Simulation summary

LiSn2Se3 (Immm, #71)
functional: isotropic Eliashberg theory in PBEsol
superconducting transition temperature from isotropic Eliashberg theory: 7.8 K

LiGa2Al (P4/mmm, #123)
functional: isotropic Eliashberg theory in PBEsol
superconducting transition temperature from isotropic Eliashberg theory: 1.7 K

MgNb2MoH4 (P4/mmm, #123)
functional: isotropic Eliashberg theory in PBEsol
superconducting transition temperature from isotropic Eliashberg theory: 1.4 K

Ti2CH (P3m1, #156)
functional: isotropic Eliashberg theory in PBEsol
superconducting transition temperature from isotropic Eliashberg theory: 0.2 K

LaCo2SiB (I4mm, #107)
functional: isotropic Eliashberg theory in PBEsol
superconducting transition temperature from isotropic Eliashberg theory: 0.0 K

Ni4PtGaAs (P4/mmm, #123)
functional: isotropic Eliashberg theory in PBEsol
superconducting transition temperature from isotropic Eliashberg theory: 0.0 K

PtB (P-3m1, #164)
functional: isotropic Eliashberg theory in PBEsol
superconducting transition temperature from isotropic Eliashberg theory: 0.0 K

Sr3Al2Si4 (P-3m1, #164)
functional: isotropic Eliashberg theory in PBEsol
superconducting transition temperature from isotropic Eliashberg theory: 3.1 K

Pb2InTe3 (P-3m1, #164)
functional: isotropic Eliashberg theory in PBEsol
superconducting transition temperature from isotropic Eliashberg theory: 4.5 K

Re2AlSi2 (I4/mmm, #139)
functional: isotropic Eliashberg theory in PBEsol
superconducting transition temperature from isotropic Eliashberg theory: 0.9 K

LaRuGe (P4/nmm, #129)
functional: isotropic Eliashberg theory in PBEsol
superconducting transition temperature from isotropic Eliashberg theory: 0.8 K

rock-salt GaTe (Fm-3m)
functional: isotropic Eliashberg theory in PBEsol
superconducting transition temperature from isotropic Eliashberg theory: 1.9 K

Pt5SnP (P4/mmm, #123)
functional: isotropic Eliashberg theory in PBEsol
superconducting transition temperature from isotropic Eliashberg theory: 0.3 K

Ti3C2As (P63/mmc)
functional: isotropic Eliashberg theory in PBEsol
superconducting transition temperature from isotropic Eliashberg theory: 6.4 K

LaRh2P2 (P4/nmm, #129)
functional: isotropic Eliashberg theory in PBEsol
superconducting transition temperature from isotropic Eliashberg theory: 2.9 K

LaPd5 (Cmmm, #65)
functional: isotropic Eliashberg theory in PBEsol
superconducting transition temperature from isotropic Eliashberg theory: 0.0 K